Simulation summary

Formula & Case & Theory & Remark & Thermochemical threshold energy at 0 K [eV] \\
\hline
gas-phase dissociative ionization e⁻ + Ru(chd)(CO) → Ru(chd)⁺ + CO + 2 e⁻ & chd: 1,3-cyclohexadiene & ωB97M-V//ωB97X-D3(BJ) & not checked against measurements; far from the other functionals & 8.17 \\
dissociative electron attachment to gas-phase GeH$_{2}$FCl yielding F⁻ and GeH$_{2}$Cl & - & r²SCAN-D4//ωB97X-D3(BJ) & not checked against measurements & 2.01 \\
e + MoFCl$_{2}$ → Cl + MoFCl+ + 2e (dissociative ionization, gas phase) & - & r²SCAN-D4//ωB97X-D3(BJ) & not checked against measurements & 12.77 \\
the gas-phase dissociative ionization e⁻ + CClBr → CCl + Br⁺ + 2 e⁻ & - & CCSD(T)//ωB97X-D3(BJ) & - & 14.25 \\
the gas-phase dissociative electron attachment e⁻ + CF2ClI → CF2I⁻ + Cl & - & ωB97M-V//ωB97X-D3(BJ) & not checked against measurements & 0.88 \\
the gas-phase dissociative electron attachment e⁻ + BeI2 → BeI⁻ + I & - & r²SCAN-D4//ωB97X-D3(BJ) & not checked against measurements & 2.71 \\
gas-phase ion-pair formation e⁻ + AlH(NMe2)2 → Al(NMe2)2⁺ + H⁻ + e⁻ & - & ωB97M-V//ωB97X-D3(BJ) & not checked against measurements & 9.19 \\
the gas-phase dissociative electron attachment e⁻ + ZrCl4(AsH3) → ZrCl3(AsH3) + Cl⁻ & - & r²SCAN-D4//ωB97X-D3(BJ) & not checked against measurements & 1.20 \\
gas-phase dissociative ionization e⁻ + TMCTS → C4H15O4Si4⁺ (SMILES C[Si]1O[SiH](C)O[SiH](C)O[SiH](C)O1) + H + 2 e⁻ & parent molecule: 2,4,6,8-tetramethylcyclotetrasiloxane & r²SCAN-D4//ωB97X-D3(BJ) & not checked against measurements & 9.72 \\
gas-phase dissociative ionization e⁻ + Htfac → CF3C(OH)CHC(O)CH2 + H⁺ + 2 e⁻ & parent molecule: trifluoroacetylacetone (enol) & PBE0-D3(BJ)//ωB97X-D3(BJ) & - & 17.57 \\
dissociative electron ionisation of an isolated RuCl molecule (products: Ru, Cl⁺, 2 e⁻) & - & B2GP-PLYP-D3(BJ)//ωB97X-D3(BJ) & not checked against measurements; includes a large, rough spin-orbit shift; an atom's spin-orbit lowering may be too small & 16.56 \\
e + CHFBrI → F + CHBrI+ + 2e (dissociative ionization, gas phase) & - & CCSD(T)//ωB97X-D3(BJ) & - & 12.37 \\